Computed values

compound & space group & system & functional & result \\
\hline
hexagonal RhB & - & - & PET-OMAD-S (machine-learned potential) & volume 9.9 Å³/atom \\
Ca3N2 & No. 164 & +2.4% biaxial strain parallel to (10-10) & AM05 & energy relative to the unstrained cell 3.144 meV/atom; mean in-plane stress, positive in tension 1.303 GPa \\
Sc2ZnGeO6 & No. 146 & - & DD-PBE0 & calculated band gap 5.85 eV \\
ordered Sn0.25Si0.25Ge0.5 & No. 156 & +1.5% [1-100] uniaxial strain & GGA-PBEsol & energy relative to the unstrained cell 1.796 meV/atom; uniaxial stress, positive in tension 1.545 GPa \\